According to r²SCAN+rVV10, AgGaSSe [Cc, #9] has a V/N of 22.7 Å3/atom.